DFT results

Ag$_4$ScY$_5$ (#123); r²SCAN; elastic constant C$_{11}$: 99.8 GPa; elastic constant C$_{12}$: 46.8 GPa; elastic constant C$_{13}$: 47.5 GPa; elastic constant C$_{33}$: 98.2 GPa; elastic constant C$_{44}$: 36.1 GPa; elastic constant C$_{66}$: 31.3 GPa
CuLa$_2$Zn$_5$ (#63); r²SCAN; resistivity × MFP, worst axis: 27.0 ×10⁻¹⁶ Ω m²